First-principles data

With MEAM (force field), we obtain for orthorhombic Pt₃Ti₂ (No. 63) a bulk modulus of 224 GPa.

With EAM (force field), we obtain for tetragonal W₆Ta (No. 139) a bulk modulus of 289 GPa.

With PBEsol, we obtain for MgHg2Se2S (P1) a bulk modulus of 52 GPa.

With PBEsol, we obtain for SrWGaO5 (C2/c) a bulk modulus of 110 GPa.

With PBEsol, we obtain for ScPd7Ga2 (I4/mmm) a bulk modulus of 159 GPa.

Calculations on Y3PtIn3Sn2 (P-62m) with MACE-MPA-0 (machine-learned potential) yield a bulk modulus of 68 GPa.

Calculations on trigonal BiMgBaH (No. 156) with PET-OMAD-S (machine-learned potential) yield a bulk modulus of 29 GPa.

With PET-MAD-S 1.6 (machine-learned potential), we obtain for monoclinic Al₄Hg₄Mg₂CaSr (No. 12) a bulk modulus of 57 GPa.

With PBEsol, we obtain for orthorhombic Ga₃InPdSr (No. 63) a bulk modulus of 62 GPa.

With r2SCAN, we obtain for tetragonal strontium gallium sulfide (No. 97) a bulk modulus of 40 GPa.

Calculations on monoclinic Ni₃CoTi₈ (No. 12) with MACE-MPA-0 (machine-learned potential) yield a bulk modulus of 145 GPa.

With PBEsol, we obtain for hexagonal Mn₅Si (No. 189) a bulk modulus of 294 GPa.

With PET-OMat-S (machine-learned potential), we obtain for orthorhombic Ni₂CuCo₃Mn₂ (No. 69) a bulk modulus of 143 GPa.

With PBEsol, we obtain for tetragonal ZnPd₂Ta (No. 123) a bulk modulus of 195 GPa.

With PET-OMAD-S (machine-learned potential), we obtain for rhombohedral AuCs₅As₂ (No. 166) a bulk modulus of 17 GPa.

Calculations on CuPSe (Pnma) with PBEsol yield a bulk modulus of 81 GPa.

With HSEsol, we obtain for Ti6TlSnC2 (Fm-3m) a bulk modulus of 177 GPa.

Calculations on Pd3AsSe (C2/m) with PET-OMAD-S (machine-learned potential) yield a bulk modulus of 100 GPa.

With SevenNet-l3i5 (machine-learned potential), we obtain for TiCoCu2 (Fmmm) a bulk modulus of 157 GPa.

With PET-OMat-S (machine-learned potential), we obtain for tetragonal InAlPt₂Ta₂ (No. 115) a bulk modulus of 167 GPa.

When S (orthorhombic, Fddd) is measured, the bulk modulus is 7.7 GPa. With r2SCAN+D3(BJ), we obtain for monoclinic elemental sulfur (No. 15) a bulk modulus of 15 GPa.

Calculations on tetragonal ZnRu₄Ti₅ (No. 123) with PET-OMat-S (machine-learned potential) yield a bulk modulus of 179 GPa.

Calculations on monoclinic AlInScN₃ (No. 15) with PET-OMat-S (machine-learned potential) yield a bulk modulus of 197 GPa.

Calculations on tetragonal CuSr₂Sb (No. 139) with SevenNet-l3i5+D3(BJ) (machine-learned potential) yield a bulk modulus of 41 GPa.

With PBEsol, we obtain for Li3PO4 (I-42m) a bulk modulus of 78 GPa.

Calculations on TaWAs2 (Amm2) with PET-OMAD-S (machine-learned potential) yield a bulk modulus of 188 GPa.

Calculations on monoclinic Cu₅NiCo (No. 15) with EAM (force field) yield a bulk modulus of 129 GPa.

Calculations on rhombohedral Ti₂CSb (No. 166) with SevenNet-l3i5 (machine-learned potential) yield a bulk modulus of 130 GPa.

Calculations on tetragonal Pd₈Pt₄TiZr₃ (No. 139) with PET-OMAD-S (machine-learned potential) yield a bulk modulus of 193 GPa.

Calculations on tetragonal Pd₅NbMg₄ (No. 123) with PBEsol yield a bulk modulus of 121 GPa.

With SevenNet-l3i5 (machine-learned potential), we obtain for trigonal Sn₂TaTi₃ (No. 164) a bulk modulus of 115 GPa.

Calculations on GeGaSbSe (P3m1) with rVV10 (remark: doubtful: it relaxed to a cell whose proportions differ from the given one's by over 8%) yield a bulk modulus of 33 GPa.